| compound | symmetry | case | functional | remark | result |
|---|---|---|---|---|---|
| NiSi (nickel monosilicide) | Pnma, no. 62 | Ge_Si–C_Ni pair with C off-center, MnP prototype, 96-site cell, d_pair = 3.04 Å, d_sites = 2.39 Å, no host atom neighboring both defects, C adjacent to 4 Si + 1 Ni | RPBE on rescaled r2SCAN geometries | not checked against measurements; may include binding to the vacancy beside C | binding energy Eb (positive values indicate an attractive interaction) 0.150 eV |
| atomic carbon (one atom) on free-standing pristine ML 1H-WSe2 | - | - | HSE06-D3(BJ) on r2SCAN+rVV10 geometries | barely checked against measurements; a lower state that displaces an atom of the sheet isn't counted | adsorption energy at the most favorable site (isolated-atom reference, positive if exothermic) 4.12 eV |
| Rh (rhodium metal) | Fm-3m, no. 225 | C-H interstitial pair, 108-site cell, pair separation 4.67 Å, no common host neighbours, C with 6 and H with 6 Rh neighbours | PBEsol on rescaled r2SCAN geometries | not checked against measurements | binding energy Eb (positive values indicate an attractive interaction) -0.015 eV |
| Ru (ruthenium metal) | P6_3/mmc, no. 194 | N_i–S_Ru defect pair, supercell of 96 sites, pair distance 4.33 Å, 1 shared host neighbour, N with 5 neighbouring Ru | PBEsol on rescaled r2SCAN geometries | not checked against measurements; the interaction reaches far, so further shells and periodic images may matter | binding energy Eb (positive values indicate an attractive interaction) 0.343 eV |
| Ga single atom on free-standing 1H-phase MoS2 monolayer with one Re dopant occupying one Mo site | - | - | RPBE on r2SCAN+rVV10 geometries | the same calculation in r2SCAN+rVV10 missed its lab check | adsorption energy at the most stable site, relative to the isolated atom (positive = bound) 1.10 eV; transition-state energy relative to the isolated atom, for passage through the sheet 3.34 eV; relative energy of the deepest site (zero: adatom on pristine sheet) -0.35 eV; energy relative to an adatom on the pristine sheet at the transition state for passing through 4.10 eV |
| single Bi atom on free-standing monolayer 1H-MoSe2 with one Se of the top layer substituted by O | - | - | HSE06+rVV10 on r2SCAN+rVV10 geometries | the same calculation in r2SCAN+rVV10 missed its lab check | adsorption energy at the most stable site, relative to the isolated atom (positive = bound) 0.56 eV; transition-state energy relative to the isolated atom, for passage through the sheet 4.10 eV; relative energy of the deepest site (zero: adatom on pristine sheet) -0.17 eV; energy relative to an adatom on the pristine sheet at the transition state for passing through 4.49 eV |
| RuAl | Pm-3m | C-O pair (interstitial C and interstitial O), CsCl type structure, 108-site supercell, 3.07 Å apart, sharing no host neighbours, C beside 2 Al and 4 Ru, O beside 2 Al and 2 Ru | PBEsol on rescaled r2SCAN geometries | not checked against measurements | binding energy Eb (positive values indicate an attractive interaction) -0.283 eV |
| one Cd atom on free-standing monolayer 1T-PtS2 with one S vacancy in the upper face | - | - | RPBE on r2SCAN+rVV10 geometries | the same calculation in r2SCAN+rVV10 missed its lab check | adsorption energy at the most stable site, relative to the isolated atom (positive = bound) -0.20 eV; transition-state energy relative to the isolated atom, for passage through the sheet 2.22 eV; relative energy of the deepest site (zero: adatom on pristine sheet) -0.19 eV; energy relative to an adatom on the pristine sheet at the transition state for passing through 1.84 eV |
| single Cl atom on free-standing 1L h-BN with a one-ring hexavacancy | - | - | RPBE-D3(0) on r2SCAN+rVV10 geometries | barely checked against measurements | adsorption energy at the most favorable site (isolated-atom reference, positive if exothermic) 3.69 eV; deepest-site energy with respect to half a Cl2 molecule -2.39 eV; change in adsorption energy from the pristine sheet to the deepest site, negative if more strongly bound -3.07 eV |
| Al (aluminum) | Fm-3m, no. 225 | complex of substitutional Ti_Al with off-centre F_Al, supercell with 108 lattice sites | PBEsol on rescaled r2SCAN geometries | the same calculation in r2SCAN missed its lab check on indium's pairs in Cu and Ag; may include binding to the vacancy beside F; the interaction reaches far, so further shells and periodic images may matter; may not be converged with the k-mesh | Eb of the most stable configuration found (Eb > 0 for attraction) 0.101 eV |
| one F atom on free-standing monolayer h-BN with a 21.8° tilt grain boundary of pentagons and heptagons containing N–N bonds | - | the two faces of the relaxed defect are inequivalent, one labelled upper | r2SCAN+rVV10 | barely checked against measurements | adsorption energy at the most favorable site (isolated-atom reference, positive if exothermic) 3.15 eV; deepest-site energy with respect to half a F2 molecule -2.31 eV; change in adsorption energy from the pristine sheet to the deepest site, negative if more strongly bound -1.52 eV |
| Mo (molybdenum) | Im-3m, no. 229 | pair of substitutional titanium (replacing molybdenum) and interstitial boron atoms, 108-site supercell, pair separation 2.23 Å, 2 common host neighbors, B coordinated by 5 Mo | DFT (r2SCAN) | not checked against measurements; the interaction reaches far, so further shells and periodic images may matter | binding energy Eb (positive values indicate an attractive interaction) 0.043 eV |
| Cu (copper) | Fm-3m, no. 225 | pair of substitutional vanadium (replacing copper) and interstitial oxygen atoms, supercell with 108 lattice sites | RPBE on rescaled r2SCAN geometries | not checked against measurements | Eb of the most stable configuration found (Eb > 0 for attraction) 1.065 eV |
| single Re atom on free-standing monolayer 1H-WSe2 with one Se of the top layer substituted by O | - | - | r2SCAN+rVV10 | this method missed its lab check; a lower state that displaces an atom of the sheet isn't counted | adsorption energy at the most stable site, relative to the isolated atom (positive = bound) 2.64 eV; energy at the most stable site relative to bulk Re 5.32 eV; relative energy of the deepest site (zero: adatom on pristine sheet) -1.81 eV |
| one Se atom on free-standing graphene with a single C vacancy whose 3 rim atoms are replaced by N | - | - | rev-vdW-DF2 on r2SCAN+rVV10 geometries | barely checked against measurements | adsorption energy at the most favorable site (isolated-atom reference, positive if exothermic) 1.94 eV |
| atomic hydrogen (one atom) on free-standing pristine ML 1H-MoS2 | - | - | HSE06-D3(BJ) on r2SCAN+rVV10 geometries | barely checked against measurements | adsorption energy at the most favorable site (isolated-atom reference, positive if exothermic) 0.77 eV; deepest-site energy with respect to half a H2 molecule 1.49 eV |
| one Nb atom on free-standing pristine monolayer 1T-SnS2 | - | - | HSE06+rVV10 on r2SCAN+rVV10 geometries | the same calculation in r2SCAN+rVV10 missed its lab check; may not be converged; a lower state that displaces an atom of the sheet isn't counted | adsorption energy at the most stable site, relative to the isolated atom (positive = bound) 5.67 eV |
| one Si atom on a suspended h-BN monolayer with a V_B whose 3 rim atoms are O-substituted | - | - | RPBE-D3(0) on r2SCAN+rVV10 geometries | barely checked against measurements | adsorption energy at the most favorable site (isolated-atom reference, positive if exothermic) 0.91 eV; change in adsorption energy from the pristine sheet to the deepest site, negative if more strongly bound -0.25 eV |
| lone indium (In) atom on free-standing pristine monolayer 1H-MoS2, lattice stretched 6% in both in-plane directions | - | - | RPBE on r2SCAN+rVV10 geometries | the same calculation in r2SCAN+rVV10 missed its lab check | adsorption energy at the most stable site, relative to the isolated atom (positive = bound) 1.51 eV; transition-state energy relative to the isolated atom, for passage through the sheet 2.42 eV |
| one Sc atom on defect-free freestanding single-layer 1T-HfS2 | - | - | RPBE on r2SCAN+rVV10 geometries | the same calculation in r2SCAN+rVV10 missed its lab check; may not be converged | adsorption energy at the most stable site, relative to the isolated atom (positive = bound) 3.82 eV; transition-state energy relative to the isolated atom, for passage through the sheet -0.82 eV |